Relaxed structures from a DFT study of interstitial H near the interface of orthorhombic HfO2(100) on amorphous Al2O3

They can include metastable forms and reference structures, such as a clean host or a free molecule. Learned potentials proposed many of the starting structures, and made any amorphous part.

A periodic cell (Al54HHf50O181, charge -1), relaxed in r2SCAN:
286
Lattice="11.2608 0 0 0.0512 11.2991 0 0 0 24.4026" pbc="T T T"
O 7.087 3.964 0.043
O 6.17 1.596 0.098
O 3.603 8.159 0.108
O 7.483 8.68 0.112
O 4.488 10.74 0.079
O 1.39 3.412 0.168
O 4.665 4.474 0.236
O 8.591 6.105 0.161
O 10.048 10.056 0.371
O 8.929 2.184 0.487
O 11.091 6.467 0.527
O 1.814 10.97 0.523
Hf 6.395 11.07 0.947
Hf 1.904 1.671 1.136
Hf 4.127 6.38 1.058
Hf 8.821 4.247 1.15
Hf 11.055 8.338 1.22
Hf 1.069 5.073 1.425
Hf 5.514 3.037 1.471
Hf 7.521 7.199 1.503
Hf 3.244 9.711 1.456
Hf 9.834 0.637 1.555
O 3.768 1.815 1.807
O 8.144 10.909 1.956
O 10.601 4.026 2.063
O 1.534 8.569 2.073
O 5.904 6.156 2.225
O 9.432 7.904 2.407
O 5.094 10.174 2.427
O 0.43 1.157 2.486
O 2.805 5.631 2.523
O 7.298 3.408 2.555
O 6.047 1.208 2.699
O 3.849 7.965 2.7
O 1.632 3.393 2.778
O 8.343 5.654 2.784
O 10.546 10.24 2.841
O 0.399 6.361 3.13
O 7.097 8.526 3.082
O 2.658 10.897 3.124
O 9.371 1.768 3.221
O 4.881 3.93 3.236
Hf 4.35 0.63 3.736
Hf 8.779 9.633 3.696
Hf 11.109 2.902 3.776
Hf 2.117 7.41 3.779
Hf 6.58 5.112 3.86
Hf 7.53 1.83 4.101
Hf 3.071 4.081 4.125
Hf 9.849 6.363 4.081
Hf 5.318 8.616 4.054
Hf 0.812 10.87 4.097
O 3.186 2.02 4.625
O 7.716 11.069 4.623
O 9.964 4.335 4.659
O 5.412 6.563 4.69
O 0.953 8.824 4.659
O 4.677 10.339 5.038
O 0.163 1.312 5.107
O 2.398 5.828 5.129
O 9.189 8.104 5.082
O 6.906 3.539 5.19
O 3.538 8.092 5.344
O 5.798 1.265 5.388
O 1.309 3.555 5.394
O 8.043 5.842 5.367
O 10.354 10.356 5.418
O 6.611 8.807 5.719
O 8.825 2.064 5.821
O 11.055 6.557 5.834
O 2.079 11.079 5.824
O 4.317 4.291 5.863
Hf 1.962 1.81 6.4
Hf 8.717 4.098 6.408
Hf 4.195 6.36 6.391
Hf 10.959 8.613 6.397
Hf 6.519 10.794 6.43
Hf 9.974 0.665 6.708
Hf 0.962 5.139 6.739
Hf 7.717 7.418 6.735
Hf 3.225 9.668 6.706
Hf 5.475 2.851 6.763
O 3.76 1.721 7.298
O 10.549 3.961 7.297
O 6.03 6.304 7.28
O 1.521 8.516 7.295
O 8.352 10.901 7.281
O 4.923 10.303 7.626
O 0.492 1.131 7.732
O 2.743 5.665 7.72
O 7.256 3.428 7.776
O 9.447 7.958 7.763
O 8.464 5.632 7.947
O 6.14 1.142 8.045
O 1.628 3.4 8.042
O 3.92 7.95 7.974
O 10.633 10.161 8
O 7.055 8.938 8.205
O 9.393 1.785 8.498
O 4.909 3.928 8.489
O 0.383 6.281 8.456
O 2.66 10.742 8.498
Hf 4.375 0.519 9.021
Hf 11.101 2.849 9.043
Hf 6.618 5.172 9.033
Hf 2.157 7.357 9
Hf 8.82 9.726 9.025
Hf 9.851 6.353 9.347
H 7.016 7.078 9.268
Hf 0.83 10.762 9.297
Hf 7.575 1.863 9.406
Hf 3.123 3.995 9.374
Hf 5.515 8.242 9.395
O 5.044 6.245 9.803
O 3.18 1.928 9.907
O 0.942 8.747 9.917
O 10.09 4.33 10.018
O 7.729 11.153 9.983
O 0.183 1.178 10.304
O 2.336 5.692 10.258
O 6.936 3.569 10.391
O 9.242 8.09 10.367
O 4.752 10.24 10.453
O 8.105 5.761 10.594
O 10.271 10.376 10.608
O 5.701 1.305 10.683
O 1.308 3.42 10.712
O 3.504 7.982 10.651
O 6.789 8.831 10.969
O 8.848 2.02 11.176
O 11.03 6.587 11.199
O 2.105 10.862 11.18
O 4.247 4.16 11.269
Hf 1.893 1.542 11.5
Hf 4.02 6.202 11.646
Hf 11.01 8.7 11.619
Hf 6.487 10.794 11.637
Hf 8.607 4.095 11.68
Hf 0.771 5.012 11.846
Hf 7.869 7.346 11.93
Hf 3.4 9.489 12.046
Hf 9.978 0.592 12.132
Hf 5.337 2.701 12.172
O 5.871 6.787 12.263
O 3.417 1.911 12.747
O 10.411 4.07 12.671
O 2.297 5.872 12.742
O 8.395 10.621 12.661
O 1.484 8.484 12.763
O 0.409 1.597 12.917
O 7.082 3.368 12.979
O 8.311 5.665 13.118
O 9.644 8.041 13.099
O 5.204 9.724 13.14
O 11.052 10.292 13.09
O 6.092 0.89 13.162
O 3.792 7.639 13.407
Al 5.602 7.756 13.836
O 7.362 8.194 13.799
O 9.398 1.926 13.92
Al 10.944 2.921 13.945
O 1.37 3.82 13.914
O 2.867 10.387 13.853
Al 2.078 7.128 14.027
Al 8.641 9.462 14.028
O 4.403 3.762 14.118
Al 1.196 9.876 14.147
Al 2.894 2.848 14.162
Al 7.9 2.703 14.365
O 0.301 6.328 14.472
Al 7.65 5.701 14.743
Al 10.125 7.31 14.712
Al 6.374 0.318 14.788
O 5.902 6.048 14.758
Al 4.196 9.904 14.964
Al 4.456 5.133 15.174
O 7.75 10.499 15.223
O 1.567 8.394 15.267
O 8.056 4.106 15.44
Al 0.965 4.917 15.387
O 2.747 5.789 15.354
O 9.983 9.004 15.376
O 6.948 1.796 15.477
O 5.241 8.477 15.451
O 2.369 2.075 15.555
O 10.769 3.817 15.593
O 0.765 10.939 15.595
O 8.88 6.568 15.733
O 5.048 11.275 15.766
Al 1.644 0.885 16.492
O 3.217 9.914 16.488
Al 10.969 9.918 16.545
Al 9.344 3.947 16.667
O 4.429 4.847 16.931
Al 2.203 8.612 16.917
Al 8.176 10.249 16.915
Al 6.08 8.102 16.961
Al 7.282 1.967 17.167
O 1.158 5.202 17.213
O 9.028 2.295 17.292
O 7.814 8.585 17.304
Al 2.913 5.643 17.436
O 6.617 6.417 17.403
O 9.772 10.841 17.417
Al 4.328 10.963 17.453
Al 8.523 6.853 17.637
O 7.249 0.272 17.717
O 0.452 1.378 17.733
O 3.092 7.364 17.741
O 2.779 0.636 17.845
O 0.722 9.154 17.788
O 6.404 3.181 17.924
Al 5.91 4.825 17.897
O 5.317 9.382 17.887
O 8.962 5.054 17.988
Al 10.054 1.162 18.229
O 10.287 7.144 18.229
Al 0.213 5.843 18.573
O 5.03 0.272 18.996
Al 1.632 1.106 19.147
O 3.102 5.346 19.272
Al 0.039 8.327 19.276
Al 6.874 0.105 19.434
O 1.211 6.995 19.466
Al 4.981 9.223 19.578
O 1.666 2.861 19.713
O 5.822 4.935 19.661
O 7.948 6.796 19.706
Al 3.05 7.233 19.728
O 10.158 2.131 19.766
O 10.811 4.752 19.783
O 4.97 7.48 19.844
O 3.202 9.194 19.811
Al 9 5.137 19.95
O 0.521 11.161 19.948
O 8.759 0.193 19.952
O 9.779 8.885 20.116
Al 3.043 3.889 20.218
O 6.779 1.618 20.348
O 4.428 2.831 20.296
O 8.077 3.702 20.306
Al 6.275 6.454 20.325
O 6.417 9.977 20.333
Al 4.42 1.082 20.423
Al 0.085 3.215 20.403
Al 6.24 3.37 20.448
O 2.735 0.576 20.503
Al 8.564 1.985 20.617
Al 10.214 10.563 20.644
Al 2.044 10.226 20.727
O 0.811 8.929 20.957
Al 8.866 7.685 21.131
O 9.27 5.982 21.567
O 3.023 7.167 21.782
O 4.985 0.31 21.941
O 2.52 4.296 21.917
O 7.71 8.7 22.031
O 0.22 2.768 22.108
O 6.383 6.245 22.062
Al 6.309 10.271 22.086
O 6.186 3.506 22.266
O 8.702 2.062 22.385
O 0.466 6.333 22.429
Al 0.281 8.091 22.395
O 2.763 10.085 22.401
O 10.254 10.566 22.393
O 5.271 8.878 22.53
Al 2.129 5.896 22.633
Al 3.573 8.54 22.788
Al 1.793 2.992 22.905
O 9.831 7.982 22.883
Al 3.635 0.16 23.093
Al 6.556 7.765 23.101
Al 10.018 5.994 23.291
O 2.731 1.618 23.39
Al 7.255 2.486 23.381
Al 10.143 2.476 23.406
Al 6.012 4.968 23.389
Al 8.812 9.571 23.396
O 7.406 10.859 23.374
O 9.999 4.223 23.772
O 0.823 8.919 23.816
Al 0.265 10.666 23.798
O 11.109 1.121 24.219
O 5.881 6.672 24.315
O 2.418 5.835 24.359

A periodic cell (Al54HHf50O181, charge -1), relaxed in r2SCAN:
286
Lattice="11.2608 0 0 0.0512 11.2991 0 0 0 24.4026" pbc="T T T"
O 7.085 3.951 0.035
O 6.166 1.591 0.088
O 3.606 8.153 0.113
O 7.484 8.671 0.119
O 4.489 10.734 0.093
O 1.38 3.405 0.153
O 4.664 4.467 0.23
O 8.585 6.099 0.162
O 10.049 10.048 0.371
O 8.941 2.176 0.499
O 11.084 6.457 0.525
O 1.815 10.959 0.532
Hf 6.395 11.067 0.947
Hf 1.893 1.667 1.127
Hf 8.82 4.24 1.143
Hf 4.124 6.372 1.057
Hf 11.053 8.327 1.219
Hf 1.064 5.064 1.418
Hf 5.514 3.033 1.462
Hf 7.516 7.194 1.508
Hf 3.244 9.698 1.464
Hf 9.834 0.621 1.552
O 3.759 1.802 1.81
O 8.141 10.894 1.963
O 10.595 4.017 2.066
O 1.538 8.55 2.064
O 5.898 6.138 2.221
O 9.42 7.902 2.406
O 0.428 1.144 2.487
O 2.8 5.622 2.517
O 5.089 10.174 2.458
O 7.294 3.402 2.55
O 6.042 1.202 2.68
O 3.855 7.96 2.715
O 1.627 3.38 2.759
O 8.336 5.645 2.782
O 10.546 10.227 2.836
O 0.391 6.349 3.121
O 7.084 8.502 3.122
O 2.652 10.873 3.139
O 9.366 1.747 3.227
O 4.875 3.916 3.233
Hf 4.332 0.637 3.716
Hf 8.78 9.626 3.698
Hf 11.107 2.88 3.769
Hf 2.107 7.404 3.781
Hf 6.573 5.112 3.858
Hf 7.522 1.831 4.079
Hf 3.059 4.07 4.11
Hf 9.843 6.344 4.078
Hf 5.307 8.62 4.088
Hf 0.806 10.851 4.103
O 3.15 2 4.614
O 0.917 8.807 4.636
O 7.675 11.057 4.619
O 9.949 4.302 4.656
O 5.418 6.574 4.696
O 0.131 1.285 5.118
O 2.39 5.814 5.114
O 9.162 8.082 5.074
O 4.661 10.364 5.103
O 6.897 3.535 5.181
O 5.76 1.302 5.342
O 3.525 8.095 5.347
O 1.291 3.529 5.371
O 8.05 5.812 5.366
O 10.301 10.333 5.401
O 8.761 2.011 5.84
O 4.294 4.278 5.848
O 11.05 6.544 5.818
O 6.558 8.819 5.82
O 2.062 11.044 5.835
Hf 1.927 1.779 6.391
Hf 8.7 4.071 6.403
Hf 4.193 6.354 6.4
Hf 10.924 8.606 6.391
Hf 6.465 10.867 6.384
Hf 9.91 0.598 6.733
Hf 5.46 2.87 6.741
Hf 0.943 5.108 6.707
Hf 7.698 7.393 6.725
Hf 3.249 9.657 6.742
O 6.034 6.194 7.249
O 3.756 1.699 7.275
O 10.522 3.93 7.277
O 1.503 8.552 7.259
O 8.248 10.745 7.307
O 0.451 1.099 7.719
O 2.718 5.634 7.69
O 9.466 7.917 7.743
O 7.237 3.412 7.771
O 5.029 10.188 7.779
O 6.124 1.156 8
O 1.602 3.361 8.018
O 8.405 5.636 7.971
O 3.892 7.917 7.957
O 10.562 10.161 8.001
O 0.352 6.212 8.422
O 9.365 1.744 8.483
O 4.888 3.955 8.492
O 7.102 8.442 8.483
O 2.679 10.754 8.488
Hf 2.062 7.344 8.943
Hf 4.378 0.58 9.017
Hf 11.071 2.831 9.032
Hf 6.594 5.13 9.006
Hf 8.761 9.647 9.109
Hf 9.842 6.347 9.338
Hf 0.805 10.744 9.274
Hf 7.568 1.864 9.414
Hf 3.078 3.991 9.367
Hf 5.323 8.541 9.492
O 5.314 6.515 9.819
O 0.784 8.739 9.809
O 3.173 1.943 9.901
O 7.682 11.162 9.944
O 9.996 4.31 9.952
O 2.376 5.684 10.221
O 0.17 1.171 10.293
O 6.941 3.585 10.381
O 9.299 8.051 10.387
O 8.017 5.848 10.528
O 3.153 8.035 10.515
O 4.731 10.345 10.49
O 10.223 10.38 10.617
O 5.704 1.359 10.672
O 1.296 3.424 10.689
O 6.93 8.935 10.988
O 2.08 10.829 11.141
O 8.832 2.03 11.166
O 4.331 4.291 11.202
O 11.08 6.554 11.182
H 4.962 8.3 11.44
Hf 1.889 1.5 11.486
Hf 8.632 4.151 11.645
Hf 4.107 6.397 11.558
Hf 11.036 8.701 11.608
Hf 6.52 10.871 11.694
Hf 0.874 5.032 11.863
Hf 7.871 7.377 11.948
Hf 3.469 9.452 12.045
Hf 9.988 0.607 12.139
Hf 5.357 2.819 12.138
O 5.98 6.652 12.386
O 10.459 4.066 12.598
O 3.437 1.966 12.674
O 2.423 5.907 12.715
O 8.41 10.667 12.694
O 1.498 8.476 12.766
O 0.435 1.606 12.915
O 7.105 3.476 12.959
O 8.441 5.694 13.107
O 9.659 8.075 13.087
O 11.08 10.308 13.073
O 6.212 1.031 13.165
O 5.279 9.906 13.223
O 3.854 7.705 13.398
O 7.387 8.201 13.832
O 2.893 10.389 13.825
O 9.407 1.95 13.882
Al 10.953 2.947 13.907
O 1.403 3.849 13.879
Al 5.661 7.675 13.903
Al 2.121 7.138 14.011
Al 8.665 9.477 14.042
Al 2.917 2.853 14.119
O 4.443 3.748 14.101
Al 1.226 9.872 14.126
Al 7.874 2.681 14.314
O 0.339 6.331 14.426
Al 7.704 5.673 14.706
Al 10.146 7.302 14.679
Al 6.388 0.319 14.763
O 5.952 6.02 14.824
Al 4.245 9.926 14.936
Al 4.487 5.105 15.175
O 7.776 10.512 15.235
O 2.786 5.789 15.339
O 1.604 8.388 15.259
O 8.08 4.085 15.402
Al 0.997 4.928 15.366
O 10.011 8.996 15.371
O 6.971 1.791 15.484
O 2.392 2.066 15.503
O 5.261 8.469 15.46
O 10.796 3.836 15.557
O 0.792 10.93 15.585
O 8.916 6.549 15.72
O 5.078 11.293 15.773
Al 1.689 0.878 16.462
O 3.249 9.921 16.466
Al 10.999 9.909 16.539
Al 9.363 3.96 16.626
O 4.446 4.829 16.933
Al 2.239 8.615 16.905
Al 8.201 10.258 16.924
Al 6.108 8.103 16.967
Al 7.312 1.97 17.164
O 1.179 5.206 17.195
O 9.063 2.306 17.251
O 7.845 8.586 17.299
Al 2.935 5.64 17.431
O 6.636 6.424 17.424
O 9.807 10.847 17.42
Al 4.358 10.964 17.443
Al 8.547 6.848 17.622
O 7.294 0.282 17.743
O 0.502 1.393 17.703
O 3.112 7.36 17.739
O 2.812 0.642 17.828
O 0.75 9.143 17.781
O 6.439 3.183 17.934
Al 5.934 4.825 17.894
O 5.339 9.379 17.887
O 8.974 5.047 17.969
Al 10.105 1.192 18.159
O 10.304 7.135 18.224
Al 0.229 5.831 18.565
O 5.049 0.262 18.995
Al 1.661 1.095 19.132
O 3.111 5.336 19.267
Al 0.058 8.318 19.271
Al 6.889 0.09 19.452
O 1.223 6.98 19.466
Al 4.984 9.217 19.574
O 10.153 2.088 19.737
O 1.669 2.845 19.712
O 5.835 4.934 19.658
O 7.963 6.788 19.708
Al 3.061 7.225 19.725
O 10.818 4.726 19.764
O 4.977 7.475 19.847
O 3.208 9.185 19.807
Al 9.01 5.125 19.94
O 0.538 11.153 19.937
O 8.724 0.152 20.043
O 9.799 8.872 20.116
Al 3.045 3.879 20.212
O 4.433 2.827 20.286
O 8.095 3.683 20.302
Al 6.287 6.452 20.321
O 6.41 9.963 20.342
Al 4.444 1.078 20.422
O 6.769 1.613 20.355
Al 0.078 3.183 20.384
Al 6.25 3.366 20.43
O 2.757 0.565 20.493
Al 8.563 1.954 20.62
Al 10.223 10.556 20.643
Al 2.055 10.22 20.724
O 0.828 8.919 20.957
Al 8.877 7.676 21.127
O 9.283 5.971 21.561
O 3.033 7.156 21.786
O 2.518 4.284 21.912
O 4.994 0.307 21.951
O 7.72 8.693 22.034
O 0.209 2.748 22.095
O 6.394 6.243 22.06
Al 6.317 10.263 22.09
O 6.182 3.51 22.252
O 8.697 2.057 22.39
O 0.471 6.327 22.428
Al 0.286 8.086 22.394
O 2.771 10.078 22.403
O 10.278 10.551 22.395
O 5.278 8.874 22.544
Al 2.132 5.886 22.629
Al 3.579 8.531 22.79
Al 1.785 2.978 22.891
O 9.836 7.971 22.887
Al 3.642 0.152 23.097
Al 6.563 7.758 23.102
Al 10.02 5.988 23.286
O 2.726 1.607 23.388
Al 7.236 2.483 23.358
Al 10.14 2.467 23.408
Al 6.013 4.966 23.382
Al 8.819 9.561 23.394
O 7.412 10.85 23.384
O 9.998 4.216 23.771
O 0.827 8.907 23.821
Al 0.273 10.654 23.799
O 11.115 1.112 24.22
O 5.879 6.664 24.314
O 2.417 5.827 24.357

A periodic cell (Al54HHf50O181, charge -1), relaxed in r2SCAN:
286
Lattice="11.2608 0 0 0.0512 11.2991 0 0 0 24.4026" pbc="T T T"
O 7.082 3.944 0.014
O 6.156 1.589 0.073
O 1.371 3.405 0.142
O 3.602 8.153 0.111
O 7.483 8.669 0.115
O 4.488 10.735 0.09
O 4.662 4.467 0.222
O 8.579 6.092 0.151
O 10.05 10.042 0.372
O 8.957 2.17 0.51
O 11.078 6.453 0.524
O 1.813 10.953 0.534
Hf 6.395 11.066 0.941
Hf 1.89 1.667 1.117
Hf 8.818 4.229 1.132
Hf 4.121 6.37 1.052
Hf 11.056 8.322 1.218
Hf 1.062 5.061 1.411
Hf 9.839 0.612 1.548
Hf 5.509 3.028 1.45
Hf 7.515 7.185 1.497
Hf 3.244 9.697 1.462
O 3.757 1.793 1.8
O 8.143 10.887 1.963
O 10.594 4.018 2.062
O 1.539 8.544 2.066
O 5.9 6.125 2.208
O 9.421 7.891 2.402
O 0.433 1.133 2.483
O 7.293 3.393 2.534
O 2.801 5.615 2.515
O 5.091 10.168 2.456
O 6.044 1.195 2.666
O 1.629 3.37 2.742
O 3.858 7.953 2.713
O 8.337 5.636 2.768
O 10.55 10.212 2.841
O 0.397 6.346 3.119
O 7.086 8.491 3.114
O 2.658 10.857 3.145
O 9.373 1.739 3.221
O 4.873 3.903 3.222
Hf 4.336 0.628 3.71
Hf 8.78 9.612 3.692
Hf 11.113 2.872 3.758
Hf 6.574 5.1 3.843
Hf 2.116 7.393 3.778
Hf 7.529 1.82 4.063
Hf 3.056 4.062 4.099
Hf 9.844 6.336 4.062
Hf 5.31 8.612 4.086
Hf 0.81 10.838 4.103
O 3.144 1.99 4.601
O 9.952 4.295 4.64
O 0.941 8.795 4.647
O 7.689 11.049 4.617
O 5.414 6.559 4.677
O 0.141 1.277 5.113
O 2.394 5.808 5.115
O 9.174 8.074 5.07
O 4.665 10.356 5.108
O 6.902 3.52 5.163
O 5.767 1.286 5.319
O 8.053 5.801 5.338
O 1.289 3.533 5.355
O 3.543 8.078 5.361
O 10.326 10.317 5.414
O 8.778 2 5.824
O 4.299 4.266 5.827
O 11.047 6.535 5.817
O 6.573 8.812 5.802
O 2.064 11.026 5.842
Hf 1.921 1.774 6.378
Hf 8.712 4.062 6.377
Hf 4.208 6.326 6.389
Hf 10.959 8.591 6.403
Hf 6.474 10.857 6.372
Hf 9.919 0.588 6.729
Hf 5.468 2.852 6.722
Hf 0.947 5.117 6.707
Hf 7.735 7.388 6.695
Hf 3.244 9.644 6.745
O 3.761 1.684 7.248
O 6.055 6.196 7.216
O 10.519 3.95 7.268
O 1.53 8.511 7.286
O 8.267 10.723 7.295
O 0.459 1.075 7.719
O 7.256 3.394 7.748
O 2.734 5.616 7.695
O 9.496 7.908 7.743
O 5.055 10.146 7.79
O 8.437 5.638 7.932
O 6.131 1.137 7.973
O 1.553 3.34 7.968
O 3.904 7.892 7.989
O 10.594 10.135 8.026
O 4.897 3.941 8.444
O 0.404 6.244 8.448
O 7.137 8.42 8.438
O 9.362 1.735 8.462
O 2.7 10.71 8.493
Hf 4.384 0.574 9.021
Hf 11.036 2.838 9.034
Hf 6.647 5.114 8.953
Hf 2.143 7.349 9.025
Hf 8.769 9.656 9.097
Hf 3.05 3.963 9.255
Hf 9.862 6.353 9.33
Hf 0.827 10.773 9.284
Hf 7.558 1.872 9.413
Hf 5.357 8.546 9.425
O 3.07 1.883 9.789
O 5.366 6.44 9.791
O 9.954 4.327 9.912
O 0.959 8.759 9.903
O 7.705 11.177 9.933
O 2.431 5.698 10.229
O 0.169 1.187 10.293
O 6.938 3.607 10.367
O 9.314 8.07 10.394
O 8.012 5.895 10.501
O 4.734 10.311 10.48
O 5.691 1.382 10.641
O 10.267 10.376 10.607
O 1.251 3.483 10.667
O 3.557 8.001 10.679
O 6.871 8.959 10.891
O 4.085 4.015 11.028
O 8.875 2.052 11.123
O 11.135 6.57 11.18
O 2.093 10.88 11.172
Hf 1.906 1.574 11.467
Hf 4.257 6.019 11.514
Hf 8.616 4.184 11.632
Hf 11.041 8.718 11.623
Hf 6.484 10.912 11.669
Hf 0.953 5.088 11.907
Hf 7.833 7.45 11.923
Hf 9.999 0.641 12.115
Hf 3.393 9.523 12.099
Hf 5.366 2.923 12.206
H 5.607 4.853 12.344
O 5.772 7.132 12.288
O 10.456 4.145 12.589
O 8.402 10.692 12.648
O 3.418 1.992 12.694
O 2.58 6.021 12.738
O 1.514 8.528 12.769
O 0.442 1.655 12.885
O 7.249 3.32 12.932
O 8.254 5.731 13.04
O 9.681 8.075 13.084
O 5.244 9.852 13.111
O 11.054 10.332 13.086
O 6.103 1.003 13.158
O 1.424 3.917 13.824
O 3.756 8.072 13.844
O 7.416 8.261 13.796
O 2.838 10.53 13.848
O 9.47 1.935 13.915
Al 10.964 2.993 13.875
Al 5.64 7.869 13.911
Al 8.669 9.539 14.028
Al 2.904 2.867 14.135
Al 2.137 7.23 14.058
O 4.432 3.74 14.161
Al 1.195 9.965 14.154
Al 7.953 2.678 14.357
O 0.365 6.355 14.377
Al 7.669 5.745 14.698
O 5.912 6.107 14.728
Al 10.195 7.373 14.693
Al 6.324 0.351 14.775
Al 4.167 9.81 14.916
Al 4.48 5.168 15.153
O 7.763 10.573 15.214
O 1.418 8.454 15.302
O 8.073 4.142 15.38
Al 1.009 4.958 15.355
O 2.766 5.821 15.359
O 9.968 9.062 15.381
O 6.947 1.822 15.473
O 10.799 3.882 15.522
O 5.478 8.62 15.505
O 2.291 2.22 15.557
O 0.765 11.007 15.607
O 8.942 6.583 15.688
O 4.992 11.281 15.731
Al 1.648 0.962 16.467
O 3.248 9.824 16.468
Al 11.002 9.938 16.545
Al 9.367 4.011 16.597
O 4.468 4.89 16.914
Al 2.169 8.602 16.929
Al 8.22 10.293 16.893
Al 6.176 8.153 17.009
Al 7.3 1.994 17.155
O 9.054 2.35 17.204
O 1.164 5.216 17.193
O 7.898 8.628 17.341
Al 2.928 5.641 17.428
O 6.677 6.446 17.386
Al 4.334 10.932 17.412
O 9.813 10.895 17.415
Al 8.572 6.872 17.616
O 7.305 0.308 17.731
O 0.492 1.457 17.726
O 2.772 0.601 17.793
O 3.06 7.357 17.753
O 0.721 9.178 17.821
O 6.436 3.21 17.93
Al 5.95 4.859 17.875
O 5.34 9.385 17.921
O 8.98 5.069 17.958
Al 10.091 1.243 18.123
O 10.314 7.143 18.223
Al 0.225 5.829 18.573
O 5.036 0.296 18.949
Al 1.655 1.085 19.131
O 3.094 5.328 19.261
Al 0.047 8.321 19.292
Al 6.864 0.091 19.43
O 1.204 6.975 19.492
O 5.831 4.954 19.638
Al 4.96 9.206 19.592
O 10.113 2.082 19.725
O 1.656 2.833 19.723
O 7.954 6.794 19.708
Al 3.04 7.218 19.728
O 10.805 4.715 19.76
O 4.96 7.465 19.848
O 3.189 9.176 19.819
Al 8.998 5.125 19.937
O 0.529 11.167 19.958
O 8.68 0.142 20.08
O 9.789 8.876 20.122
Al 3.025 3.875 20.211
O 6.738 1.62 20.338
O 4.419 2.836 20.269
O 8.079 3.684 20.293
Al 6.281 6.459 20.324
O 6.374 9.979 20.342
Al 4.453 1.084 20.402
Al 0.054 3.165 20.373
Al 6.231 3.378 20.4
O 2.768 0.556 20.472
Al 8.531 1.947 20.618
Al 10.201 10.568 20.644
Al 2.043 10.225 20.728
O 0.82 8.923 20.966
Al 8.867 7.678 21.127
O 9.276 5.971 21.556
O 3.025 7.153 21.79
O 4.991 0.321 21.948
O 2.501 4.281 21.91
O 7.71 8.701 22.027
O 0.187 2.733 22.085
O 6.392 6.25 22.059
Al 6.31 10.273 22.088
O 6.154 3.524 22.229
O 8.671 2.059 22.39
O 0.462 6.324 22.43
Al 0.277 8.082 22.394
O 2.764 10.085 22.405
O 10.267 10.55 22.398
O 5.268 8.88 22.539
Al 2.123 5.882 22.629
Al 3.569 8.534 22.789
Al 1.764 2.97 22.879
O 9.826 7.969 22.884
Al 3.642 0.157 23.093
Al 6.555 7.767 23.099
Al 7.194 2.489 23.323
Al 10.012 5.982 23.28
O 2.713 1.604 23.381
Al 10.123 2.457 23.405
Al 6.007 4.972 23.374
Al 8.816 9.563 23.39
O 7.406 10.85 23.385
O 9.993 4.209 23.762
O 0.824 8.9 23.82
Al 0.273 10.649 23.795
O 11.116 1.105 24.212
O 5.873 6.669 24.308
O 2.414 5.826 24.356
